First-principles data

Crystal, Functional, Remark, Dissociation enthalpy at 298 K [kJ mol⁻¹]
gas-phase reaction [GeH2]2 → 2 GeH2, ωB97M(2)//PBE0-D3(BJ), not checked against measurements, 178.7